1. aqueous-phase [VO(SO4)(H2O)4], distorted octahedral, doublet, ligand bound by 1 sulfuryl O; ligand, in any protonation state: sulfate: B3LYP-D4/C-PCM with no outer waters bond length from V to the ligand's sulfuryl O 1.957 Å, bond length from V to oxo 1.584 Å, shortest bond length from V to water 2.040 Å, longest bond length from V to water 2.256 Å